First-principles data

Task: estimate the DFT (PBEsol) result for YLu3S3O4 in Amm2, orthorhombic.
Answer: theoretical band-gap energy 1.80 eV

Task: estimate the DFT-LDA result for Ca3Mg4La in P4/mmm, tetragonal.
Answer: electronic density of states near the Fermi level (within about 0.4 eV) 0.971 states/eV per atom

Task: estimate the DFT (PBEsol) result for Sr substituting for Ca (18-fold site) in CaPt3PdB in P6/mmm (25% Sr).
Answer: electronic density of states near the Fermi level (within about 0.4 eV) 0.471 states/eV per atom

Q: What does WC give for neutral H at an interstitial site in Cd3Zn2S2Te3 in Cm, monoclinic (30-site supercell) (remark: doubtful: the moment doesn't fit the electron count, so bands are partly filled on this k-mesh)?
A: The total magnetic moment per cell is 0.778 μ_B and the maximum local spin moment is 0.159 μ_B.

Task: estimate the DFT-LDA result for V4In2CN in P-3m1, trigonal.
Answer: electronic density of states near the Fermi level (within about 0.4 eV) 0.786 states/eV per atom

Q: What does r2SCAN meta-GGA give for the (101) PtAl4Ge surface in P4/mmm, tetragonal (3.4-Å-thick slab)?
A: The work function Φ is 4.12 eV.

Task: estimate the DFT (PBEsol) result for the (100) Cu2InSi surface in P21/m, monoclinic (7.9-Å-thick slab) (remark: doubtful).
Answer: electronic density of states near the Fermi level (within about 0.2 eV) 0.451 states/eV per atom

Task: estimate the HSE06 hybrid DFT result for Sc4ZrAg5 in P4/mmm, tetragonal (remark: doubtful: it includes the strain energy of another functional's geometry).
Answer: formation energy per atom -0.21 eV per atom

Task: estimate the r2SCAN meta-GGA result for Ir2Rh2Zn2AlIn in P-42m.
Answer: Debye characteristic temperature from elastic data 383.6 K

Task: estimate the HSE06+D3(BJ) result for a nanosheet of TaW2S3Se3 in Cm, monoclinic (layer count 3).
Answer: theoretical band-gap energy 0.00 eV

Task: estimate the DFT (PBEsol) result for the (100) Hf2PtSi2 surface in P4/mbm, tetragonal (6.3-Å-thick slab).
Answer: valence band maximum below the vacuum level 3.96 eV

Task: estimate the HLE16 result for Al2Ga2TeSeS2 in Cm, monoclinic (remark: doubtful).
Answer: conduction-band effective mass 0.39 mₑ

Task: estimate the AM05 result for neutral interstitial O in K3NiO2 in P42/mnm, tetragonal (pure-element reservoirs, 24-atom supercell) (remark: doubtful: it includes the strain energy of another functional's geometry).
Answer: E_form -2.23 eV

Q: What does r2SCAN meta-GGA give for a P-on-O substitution (4-fold site) in La4Ti3O12 in R-3, rhombohedral (substitution level 1/24)?
A: The ΔE_sub is 6.76 eV.

Q: What does OFR2 give for Ag3Au3Sn4Sb4 in P-1, triclinic (remark: doubtful: a label or description may not fit the structure that was computed)?
A: The ΔH_mix relative to Au3Sn2Sb2 (C2/m) and Ag3Sn2Sb2 (C2/m) is -2.528 meV per atom.

Q: What does HSE06 hybrid DFT give for a neutral Sr vacancy defect in SrPdGe3 in I4mm, tetragonal (25-site supercell)?
A: The electronic density of states near the Fermi level (within about 0.4 eV) is 0.328 states/eV per atom.

Q: What does HSE06 hybrid DFT give for the (11-20) Ca2LaZn2Ga2 surface in R-3m, rhombohedral (8.8-Å-thick slab) (remark: doubtful: it includes the strain energy of another functional's geometry)?
A: The surface energy per unit area is 0.99 J m⁻².

Task: estimate the MS1 result for the (110) BaSrPdAg surface in F-43m, cubic (13.5-Å-thick slab).
Answer: work function Φ 2.09 eV

Q: What does sX-LDA give for the (001) Li2O surface in P42/mnm, tetragonal (10.7-Å-thick slab)?
A: The theoretical E_g^dir is 4.134 eV.

Q: What does PET-OMAD-S (machine-learned potential) give for a neutral C interstitial in Sc2HfN3 in P-3m1 (24-atom cell, from the pure elements)?
A: The E_form is 4.85 eV.

Task: estimate the r2SCAN+SOC result for the (10-10) BaCu2Si surface in P63/mmc, hexagonal (10.7-Å-thick slab).
Answer: work function Φ 2.79 eV

Task: estimate the r2SCAN meta-GGA result for TiAg4 in Immm, orthorhombic.
Answer: density 9.381 g/cm^3, mean nearest-neighbour (NN) spacing 2.838 Å and average distance between Ti and its 12 nearest neighbours 2.874 Å

Q: What does r2SCAN meta-GGA give for a neutral Br vacancy defect in Cs2N3Br in P4/mbm, tetragonal (24-site supercell)?
A: The total magnetic moment per cell is 1 μ_B and the maximum local spin moment is 0.015 μ_B.

Task: estimate the HSE06 hybrid DFT result for the (010) Zr3C2O surface in C2/m, monoclinic (9.8-Å-thick slab) (remark: doubtful: it includes the strain energy of another functional's geometry).
Answer: surface energy per unit area 2.41 J m⁻²